First-principles data

| Crystal | Symmetry | System | Functional | Result |
|---|---|---|---|---|
| InSbSe₂ | R-3m | (10-10) surface plane, 12.0 Å thick film | hybrid DFT (HSE06) | theoretical E_gap 0.49 eV |
| WGe₂ | I4/mmm | - | MS1 | density of states N(E) averaged over approximately EF ± 0.4 eV 0.260 states/eV per atom |